Ga₆PNAs₃Sb (Pm) by PET-OMat-S (machine-learned potential) → E_f -0.21 eV atom⁻¹